Computed values

Y3Si3O10F (P2_1/c, #14) was studied in HSE06 hybrid DFT, where its calculated least direct gap equals 7.07 eV and its calculated band gap with spin-orbit coupling equals 7.05 eV.
Within r2SCAN meta-GGA, BaMg6Sn2 (P4/mmm) is found to have a reflectance (450 nm) of 65 %, a reflectance (550 nm) of 68 %, a reflectance (633 nm) of 69 % and a reflectance (650 nm) of 69 %.
CaPd6Pt6 (Immm, #71) was studied in r2SCAN meta-GGA, where its unscreened plasma energy of free electrons equals 4.06 eV, its least unscreened plasma energy over polarisations equals 3.68 eV, its lowest plasmon equals 7.74 eV, its plasmonic quality −ε1/ε2 at 633 nm equals 0.72, its sunlight absorbed by an opaque piece equals 28 % and its daylight through a 10 nm film equals 24 %.
K2YIO6 (Fm-3m, #225) was studied in r2SCAN shifted to the HSE06 gap, where its onset of direct absorption at 10 per μm equals 5.76 eV, its direct absorption at 589 nm equals 0.00 per μm and its efficiency of an ideal solar cell 0.5 μm thick by direct absorption equals 0.0 %.